Calculated properties

According to r2SCAN, ordered AgIn0.5Al0.5Se2 (space group I-4, no. 82) has an energy of formation of -0.64 eV per atom.
At the PBEsol level, RbAuH2 (space group R-3m, no. 166) shows an energy of formation of -0.19 eV per atom.
According to LDA, Zr2InMg (space group P4/mmm, no. 123) has an energy of formation of -0.17 eV per atom.
According to PBEsol, Hf2Ti2P (space group P-3m1, no. 164) has an energy of formation of -0.35 eV per atom.